HSE06 on r²SCAN geometries predicts that a Zn atom (bonded to 4 O; 2.44 Å from the defect) at interstitial H (charge +1; as a hydroxyl; nearest metals Zn at 2.4 Å, Zn at 2.4 Å, In at 2.6 Å, Zn at 2.7 Å and In at 2.9 Å) in InGaZnO4 (amorphous, quench rate = 3 K/ps) (remark: such values missed their lab check; a learned potential made the glass) has a QCC C_Q for Zn-67 of -17.4 MHz.